r²SCAN+rVV10 gives VTaTe4 in P2/m an exfoliation energy per unit area of 20.9 meV Å⁻², an E_exfol/atom of 82 meV atom⁻¹, an exfoliation energy for a more favorable stacking order of 21.5 meV Å⁻², a Φ_monolayer of 4.85 eV and a layer thickness d (between outermost atomic centres) of 3.55 Å.
r²SCAN+rVV10 gives AlCuSe2 in P-4m2 an exfoliation energy per unit area of 17.9 meV Å⁻², an E_exfol/atom of 67 meV atom⁻¹, a monolayer ionization potential of 5.30 eV, a single-layer electron affinity of 3.14 eV and a layer thickness d (between outermost atomic centres) of 3.05 Å.
r²SCAN+rVV10 gives AlBa2 in I4/mmm an exfoliation energy per unit area of 34.6 meV Å⁻², an E_exfol/atom of 205 meV atom⁻¹, a single-layer electronic density of states at the Fermi energy of 0.66 per eV per atom, a Φ_monolayer of 2.49 eV and a layer thickness d (between outermost atomic centres) of 3.82 Å.
r²SCAN+rVV10 gives RhNbS4 in Pmn21 an exfoliation energy per unit area of 21.9 meV Å⁻², an E_exfol/atom of 72 meV atom⁻¹, a monolayer ionization potential of 6.17 eV, a single-layer electron affinity of 5.66 eV and a layer thickness d (between outermost atomic centres) of 3.21 Å.
r²SCAN+rVV10 gives Au2SeBr3 in P-1 an exfoliation energy per unit area of 19.0 meV Å⁻², an E_exfol/atom of 98 meV atom⁻¹ and a monolayer ionization potential of 6.58 eV.
r²SCAN+rVV10 gives PtSiBi in R-3m an exfoliation energy per unit area of 42.6 meV Å⁻², an E_exfol/atom of 99 meV atom⁻¹, a single-layer electronic density of states at the Fermi energy of 0.30 per eV per atom, a Φ_monolayer of 4.03 eV and a layer thickness d (between outermost atomic centres) of 6.50 Å.
r²SCAN+rVV10 gives PdPTe in Pbcn an exfoliation energy per unit area of 27.7 meV Å⁻², an E_exfol/atom of 87 meV atom⁻¹ and a monolayer ionization potential of 5.41 eV.
r²SCAN+rVV10 predicts that CrZrTe4 in P2/m has an exfoliation energy per unit area of 21.1 meV Å⁻², an E_exfol/atom of 92 meV atom⁻¹, a single-layer electronic density of states at the Fermi energy of 0.31 per eV per atom, a Φ_monolayer of 5.40 eV and a net magnetic moment of the monolayer of 2.67 μB per formula unit.
r²SCAN+rVV10 gives Ti2ZrSe6 in C2/m an exfoliation energy per unit area of 18.0 meV Å⁻², an E_exfol/atom of 69 meV atom⁻¹, an exfoliation energy for a more favorable stacking order of 20.8 meV Å⁻² and a monolayer ionization potential of 5.51 eV.
r²SCAN+rVV10 gives LaNI in C2/m an exfoliation energy per unit area of 14.7 meV Å⁻², an E_exfol/atom of 37 meV atom⁻¹ and a monolayer ionization potential of 5.28 eV.
r²SCAN+rVV10 predicts that TiNI in Pmmn has an exfoliation energy per unit area of 17.5 meV Å⁻², an E_exfol/atom of 40 meV atom⁻¹, a monolayer ionization potential of 5.57 eV and a single-layer electron affinity of 5.41 eV.
r²SCAN+rVV10 gives PtTeSe in P21/m an exfoliation energy per unit area of 22.5 meV Å⁻², an E_exfol/atom of 98 meV atom⁻¹ and an exfoliation energy for a more favorable stacking order of 23.5 meV Å⁻².
r²SCAN+rVV10 predicts that Nb2CuTe4 in P3m1 has an exfoliation energy per unit area of 25.6 meV Å⁻², an E_exfol/atom of 45 meV atom⁻¹, an exfoliation energy for a more favorable stacking order of 26.8 meV Å⁻², a single-layer electronic density of states at the Fermi energy of 0.48 per eV per atom and a ΔV_vac across the monolayer of 0.18 eV.
r²SCAN+rVV10 gives Nb3ICl7 in P3m1 an exfoliation energy per unit area of 11.5 meV Å⁻², an E_exfol/atom of 42 meV atom⁻¹, an exfoliation energy for a more favorable stacking order of 11.9 meV Å⁻² and a ΔV_vac across the monolayer of 0.61 eV.
r²SCAN+rVV10 gives Bi3LaO4Br4 in Amm2 an exfoliation energy per unit area of 20.6 meV Å⁻², an E_exfol/atom of 54 meV atom⁻¹ and a ΔV_vac across the monolayer of 0.34 eV.
r²SCAN+rVV10 predicts that TlBr3 in C2/m has an exfoliation energy per unit area of 11.9 meV Å⁻², an E_exfol/atom of 61 meV atom⁻¹ and a monolayer ionization potential of 7.59 eV.